Calculated properties

1. α-quartz GeO₂ in P3₁21, No. 152, germanium-site cobalt (CoGe): DD-RSH-CAM (remark: this method missed its lab check on levels) 0–0 transition energy for electron capture starting from charge state 0 4.88 eV, E_rel (e⁻ capture at q = 0) 1.11 eV, average phonon energy for electron capture in charge state 0 107 meV, S (Huang–Rhys, lower bound) for e⁻ capture at q = 0 10.4, classical barrier height Eb for radiationless electron capture at defect charge 0 3.20 eV, photoluminescence peak energy for radiative recombination of a conduction-band electron with the defect in charge state 0 3.77 eV
2. GaP, nitrogen–oxygen complex (NP–OP), charge -1, C1 symmetry, local vibrational mode: the 5th highest of 5: r²SCAN (remark: the cell may be too small; may lie within the host's longitudinal optical band) harmonic ¹⁶O → ¹⁸O isotope shift for the defect O atom -15.0 cm⁻¹, change in harmonic vibrational frequency on ¹⁵N labelling of the ¹⁴N atom of the defect -0.9 cm⁻¹
3. the gas-phase dissociation ScCl3(NMe3)⁻ → ScCl3⁻ + NMe3: ωB97M-V//ωB97X-D3(BJ) (remark: not checked against measurements) energy of dissociation at 0 K 0.46 eV
4. monoclinic HfO₂, fluorine–niobium complex (FO–NbHf), charge -1, spin 1/2, on the O site with 3 Hf at a mean 2.08 Å, about C1 symmetry, nucleus: Hf with 7 O at 2.01 to 2.29 Å, 4.01 Å from the atom with the most spin: PBEsol on HSE06 geometries (remark: this charge is never the stable one) Voronoi spin population of the atom 0.004 electrons
5. a-In–Ga–Zn–O with cation ratio In:Ga:Zn = 3:2:1, O atom (bonded to 2 In and 2 Zn; 3.75 Å from the defect) at an O vacancy holding one H (charge +1; as H on metal; the missing O was bonded to 2 In, 1 Ga and 1 Zn; nearest metals Ga at 1.8 Å, Zn at 2.1 Å, In at 2.2 Å, In at 2.5 Å and In at 3.4 Å): LAK on r²SCAN geometries (remark: such values missed their lab check; a learned potential made the glass) oxygen-17 quadrupolar coupling C_Q -1.61 MHz
6. bilayer of WSiGeN4 (N-Si-N-W-N-Ge-N from the bottom) on WSiGeN4 (N-Ge-N-W-N-Si-N from the bottom) in AbBcBbA CbBaBbC stacking, atomic planes listed from the bottom, A/B/C for anions and a/b/c for cations: LDA (remark: not checked against measurements) E_rel (reference: AbBcBbA BaAcAaB stacking) 51.78 meV per unit cell, d_int (distance between the layers' facing atomic planes) 3.195 Å, rigid-layer shear mode frequency 5.0 cm⁻¹, ω_LBM (rigid layers) 18.6 cm⁻¹
7. amorphous In-Ga-Zn oxide (In:Ga:Zn = 2:3:1), O atom (bonded to 1 In and 2 Ga; 3.80 Å from the defect) at an O vacancy (charge +2; the missing O was bonded to 1 In, 1 Ga and 1 Zn; nearest metals Zn at 1.7 Å, Ga at 1.9 Å, In at 2.3 Å, Ga at 3.5 Å and Ga at 3.8 Å): r²SCAN (remark: such values missed their lab check; a learned potential made the glass; the sign means little, as η is near 1) oxygen-17 quadrupolar coupling C_Q -5.53 MHz, electric-field-gradient (EFG) asymmetry η 0.94
8. an antiparallel bilayer of H-WTe2 in AbA BaB stacking, sites lettered from the bottom, anions in capitals: rev-vdW-DF2 (remark: not checked against measurements) theoretical bandgap 1.01 eV
9. Ta₂C in P3̄m1, No. 164, tantalum-site sodium (NaTa): optB86b-vdW on r²SCAN geometries (remark: not checked against measurements) Na impurity formation energy, referenced to bulk Na and bulk Ta 4.60 eV
10. (Ca, Zr) co-doped layered hexagonal AlN with 8.33% Ca and 8.33% Zr on the cation sites, layers held flat, in-plane cell vectors of the wurtzite phase's (0001) plane scaled by +2% biaxial strain, one special quasi-random Al₄₀Ca₄Zr₄N₄₈ cell: r²SCAN+rVV10 effective CN of N 3.7, average bond length of N 1.909 Å
11. anatase TiO₂, titanium-site cobalt (CoTi), charge -2, spin 3/2, about C2 symmetry, nucleus: Co with 6 O at 2.02 to 2.13 Å, part of the defect and with the most spin: r²SCAN on HSE06 geometries (remark: not checked against measurements) quadrupolar coupling constant CQ of ⁵⁹Co 90.3 MHz
12. gaseous Rh(PF3), name: (trifluorophosphine)rhodium: binary-encounter-Bethe (BEB) theory on G0W0 levels//ωB97X-D3(BJ) (remark: not checked against measurements) σ_max (total electron-impact ionization) 13.3 Å², position of the maximum in the electron ionisation cross-section 90 eV
13. O-transfer channel of the gas-phase RuH₂(PF₃)₃ + N₂O reaction leading to RuH₂(O)(PF₃)₃ + N₂: ωB97X-D3(BJ) TS entropy for step 1 of 2 at 298 K and 1 bar relative to the separated reactants, triplet path -146.0 J/(mol K), zero-point energy correction to the transition-state enthalpy of step 1 of 2 relative to separated reactants, triplet pathway -4.6 kJ mol⁻¹
14. A-La₂O₃, lanthanum-site germanium (GeLa), charge -2, spin 1/2, about C1 symmetry, nucleus: La with 7 O at 2.34 to 2.81 Å, 3.89 Å from the atom with the most spin: HSE06 (remark: this charge is never the stable one) Voronoi spin population of the atom 0.005 electrons, site-projected net spin of p character (PAW sphere) 0.001 electrons, d-orbital spin population in the atom's PAW sphere 0.003 electrons, atomic f spin population ρf (PAW sphere) 0.001 electrons
15. clean AlAs (110), band of the rock of CH3 bonded to C (the 2nd highest in wavenumber of 3 such; 2 modes per cell) at the reacting site after the step AsH2C(CH3)3(g) → AsHC(CH3)3* + H* (at two bonded surface atoms (bare Al and bare As)), lateral cell size 1.4 nm²: r²SCAN+rVV10 (remark: the product may have lower forms) share of the assigned vibration in the band 77 %
16. hydroxylated α-Al2O3(0001), with 15.3 bridging OH per nm², C atom (bonded to H, O and 2 C; C-O 1.43 Å, C-C 1.52 Å; one of 3 alike) of intact adsorbed Ti(OiPr)4, coverage 0.73 per nm²: r²SCAN ΔSCF on r²SCAN+rVV10 geometries (remark: not checked against measurements) core-level C 1s binding-energy shift (relative to C bonded to H, O and 2 C in gaseous Ti(OiPr)4) -0.86 eV, initial-state part of the C 1s shift (relative to C bonded to H, O and 2 C in gaseous Ti(OiPr)4) -0.05 eV
17. HF* → F* + H* on Si-terminated Mo₃Si(110) with 8.9 F/nm² preadsorbed, simulation cell of 1.35 nm² in the surface plane: r²SCAN+rVV10//rev-vdW-DF2 (remark: not checked against measurements; the surface itself rearranges) ΔEr (each adsorbed species calculated separately) -0.48 eV
18. SiO₂ on unstrained Si₀.₂₅Ge₀.₇₅(001), Ge dangling bond (backed by two Si and one Ge) (charge 0; spin moment 1 μB; 1.4 Å into the Si0.25Ge0.75 from the interface; nearest its centre are Ge at 0.0 Å, Si at 2.4 Å and Si at 2.4 Å) in a stack: PBEsol on HSE06 geometries (remark: atoms' shifts narrowly missed their lab check; one small model of the interface; the alloy is an ordered stand-in) mean initial-state Ge 2p core-electron binding energy shift (ΔCEBE) induced by the defect on 2 atoms lying 4.1 Å from its centre 0.01 eV
19. ZnS with 33.3% cation-site Cd doping in the layered-hexagonal (h-BN-type) phase, layers held planar, no applied stress, one SQS realization with cell contents Zn₃₂Cd₁₆S₄₈: r²SCAN (remark: not checked against measurements) ΔE vs. wurtzite (B4) 291.9 meV per formula unit
20. reaction H2* → 2 H* on Si-terminated C54-TiSi2(111) precovered with 17.6 H per nm², simulation cell of 1.36 nm² in the surface plane: harmonic transition-state theory on r²SCAN+rVV10//rev-vdW-DF2 (remark: the same calculation in rev-vdW-DF2 missed its lab check on clean surfaces' barriers; the surface itself rearranges; the layer has a lower arrangement that the search missed; the barrier may be too high, as the path starts above the reactants' lowest state; the layer rearranges into a higher form than its reference, and a lower one may exist; the search may have missed a lower arrangement of the layer; may include a further rebuilding of the surface; DFT didn't follow the whole path) log10 of the rate constant of the forward reaction in s⁻¹ at 200 °C 5.3, log10 of the rate constant of the forward reaction in s⁻¹ at 300 °C 6.3, log10 of the rate constant of the forward reaction in s⁻¹ at 400 °C 7.1, log10 of the reverse rate constant in s⁻¹ at 300 °C, per site at unit coverages 5.6
21. amorphous Ga₂O₃ (a-Ga₂O₃), Ga atom (bonded to 4 O; 3.34 Å from the defect) at an O vacancy holding two H (charge 0; as two H on metals; the missing O was bonded to 3 Ga; nearest metals Ga at 1.6 Å, Ga at 2.0 Å, Ga at 2.1 Å, Ga at 3.0 Å and Ga at 3.6 Å): LAK on r²SCAN geometries (remark: such values missed their lab check; a learned potential made the glass) ⁷¹Ga quadrupole coupling C_Q (eQV_zz/h) -20.1 MHz
22. a-In–Ga–Zn–O with cation ratio In:Ga:Zn = 1:4:1, O atom (bonded to 1 In, 2 Ga and 1 Zn; 3.99 Å from the defect) at an O vacancy (charge 0; the missing O was bonded to 3 In and 1 Ga; nearest metals Ga at 1.6 Å, In at 1.8 Å, In at 2.6 Å, In at 2.7 Å and Ga at 3.2 Å): HSE06 on r²SCAN geometries (remark: such values missed their lab check; a learned potential made the glass) oxygen-17 quadrupolar coupling C_Q 2.65 MHz
23. Si-site vacancy close to the SiO₂/4H-SiC interface, model 3 with SiO₂ on both polar faces, in 4H-SiC, 3.2 Å from interface 1 on the Si face (0001) facing SiO₂, bonded to 4 C: HSE06 (remark: one site in one model) net spin polarization N↑ − N↓ in charge state -1 3 μ_B, shortest C–C internuclear distance across the vacancy with defect charge q = -1 3.30 Å, highest Hirshfeld atomic spin density, on C, q = -1 0.52 μ_B
24. a 5-atom Zn cluster on Si(111), with one CH3 on each top Si atom, unreacted with the surface: PBEsol (remark: the same calculation in r2SCAN+rVV10 missed its lab check) total energy difference, heaped or upright configuration minus flat-lying configuration -0.51 eV